Formula, System, Functional, Remark, Energy of the pre-reaction complex relative to the gas-phase molecule and the bare glass [eV]
Ga₂O₃ in non-crystalline form, "reaction Ga-O + NH3 → Ga-NH2 + H-O of one molecule with one Ga-O bond, one 1.79 Å bond screened for low saddle-point and product energies, nearest neighbours 4 O for the attacked Ga and 2 Ga for the leaving O, whose bond angle is 103°", PBE0-D3(BJ) on r2SCAN+rVV10 geometries, not checked against measurements; a learned potential made the glass; other bonds change too; the search is unsure in glasses with a metal; includes a lasting rearrangement of the glass, -1.09